Y3Ru4Si12 [Cmce, No. 64]
functional: DFT (r2SCAN)
mean Bader basin volume (Y): 14.3 Å³
mean Bader basin volume (Ru): 19.1 Å³
mean Bader basin volume (Si): 15.4 Å³

Y3P2S [P-3m1]
functional: DFT (r2SCAN)
mean Bader basin volume (Y): 15.1 Å³
mean Bader basin volume (P): 30.2 Å³
mean Bader basin volume (S): 28.7 Å³

La4YSc [Cmmm, No. 65]
functional: DFT (r2SCAN)
mean Bader basin volume (La): 36.1 Å³
mean Bader basin volume (Y): 32.4 Å³
mean Bader basin volume (Sc): 33.8 Å³

Co2RhIr2 [P-3m1, No. 164]
functional: DFT (r2SCAN)
mean Bader basin volume (Co): 10.8 Å³
mean Bader basin volume (Rh): 13.1 Å³
mean Bader basin volume (Ir): 15.0 Å³

CaMo2O4 [Fd-3m, No. 227]
functional: r²SCAN+U
mean Bader basin volume (Ca): 13.7 Å³
mean Bader basin volume (Mo): 12.9 Å³
mean Bader basin volume (O): 14.0 Å³

Ni12Zn3Al [P4/mmm, No. 123]
functional: DFT (r2SCAN)
mean Bader basin volume (Ni): 11.7 Å³
mean Bader basin volume (Zn): 10.4 Å³
mean Bader basin volume (Al): 4.9 Å³

SrMg2ZnIn4 [R-3m, No. 166]
functional: DFT (r2SCAN)
mean Bader basin volume (Sr): 21.9 Å³
mean Bader basin volume (Mg): 9.4 Å³
mean Bader basin volume (Zn): 18.9 Å³
mean Bader basin volume (In): 36.2 Å³

Ni2PdSi2 [C2/m]
functional: DFT (r2SCAN)
mean Bader basin volume (Ni): 11.2 Å³
mean Bader basin volume (Pd): 15.7 Å³
mean Bader basin volume (Si): 11.4 Å³